{"compound": "Ga2Al2BiSb3", "space_group": "C2", "method": "r2SCAN+rVV10", "remark": "doubtful", "CBM effective mass [m0]": 0.13}
{"compound": "MgAl2Se4", "space_group": "P-42m, #111", "method": "PBEsol", "CBM effective mass [m0]": 0.21}
{"compound": "Ag2SnCdCl6", "space_group": "R3, #146", "method": "PBEsol", "remark": "doubtful", "CBM effective mass [m0]": 0.70}
{"compound": "Cd2MgHg2ZnS6", "space_group": "Cm, #8", "method": "PBEsol", "CBM effective mass [m0]": 0.11}
{"compound": "ordered Sr0.5Ca0.5BiBS4", "space_group": "Cm, #8", "method": "r²SCAN", "remark": "doubtful", "CBM effective mass [m0]": 0.45}
{"compound": "SrZrP2O8", "space_group": "C2/m, #12", "method": "PBEsol", "CBM effective mass [m0]": 1.74}
{"compound": "CaAl2TiO6", "space_group": "R-3, #148", "method": "r²SCAN", "CBM effective mass [m0]": 2.64}
{"compound": "Ba2AuO2Cl", "space_group": "R-3m", "method": "PBEsol", "CBM effective mass [m0]": 0.66}
{"compound": "ordered Al0.25In0.5Ga0.25OF", "space_group": "Cm, #8", "method": "HISS+SOC", "CBM effective mass [m0]": 0.39}
{"compound": "AgAl3As2Te2", "space_group": "P-4m2, #115", "method": "MGGAC", "CBM effective mass [m0]": 0.41}
{"compound": "AuAlSe2", "space_group": "I-42d, #122", "method": "r²SCAN", "CBM effective mass [m0]": 0.09}
{"compound": "SnSiGe3O9", "space_group": "C2, #5", "method": "r²SCAN", "remark": "doubtful", "CBM effective mass [m0]": 1.79}
{"compound": "Cs2KNa3F6", "space_group": "C2, #5", "method": "r²SCAN", "CBM effective mass [m0]": 0.54}
{"compound": "KBaHgAs", "space_group": "F-43m", "method": "TASK", "CBM effective mass [m0]": 0.24}
{"compound": "ordered In1.5Al0.5Se3", "space_group": "Cm, #8", "method": "r2SCAN+D3(BJ)", "remark": "doubtful", "CBM effective mass [m0]": 0.61}
{"compound": "InGa2AsP2", "space_group": "I-4m2", "method": "PBEsol", "CBM effective mass [m0]": 0.06}
{"compound": "TiZrS3Se", "space_group": "Cm", "method": "HSE06+D3(BJ)", "CBM effective mass [m0]": 0.54}
{"compound": "Zn3In3As2PTe3", "space_group": "Cm", "method": "r2SCAN+SOC", "CBM effective mass [m0]": 0.06}
{"compound": "NaHBrI", "space_group": "Pm, #6", "method": "r²SCAN", "CBM effective mass [m0]": 0.34}
{"compound": "SbInO3", "space_group": "Pnma, #62", "method": "HLE16", "CBM effective mass [m0]": 0.92}
{"compound": "Ga2GeS", "space_group": "I-42d", "method": "r²SCAN", "CBM effective mass [m0]": 0.09}
{"compound": "Na2GeBr2Cl2", "space_group": "Cmmm", "method": "LDA", "CBM effective mass [m0]": 0.46}
{"compound": "CsBiIn2Br6", "space_group": "R3, #146", "method": "PBEsol", "CBM effective mass [m0]": 0.89}
{"compound": "LiYPtPb", "space_group": "F-43m, #216", "method": "MS2", "CBM effective mass [m0]": 0.40}